r²SCAN run on Ru substituting for Cu at the (211) twin boundary in θ-CuAl2, 2.71 solute atoms per nm² (remark: may include another fault beside the boundary) finished: shortest Ru-Al distance = 2.46 Å, shortest Ru-Cu distance = 2.53 Å, expansion normal to the boundary, relative to the clean one = 0.05 Å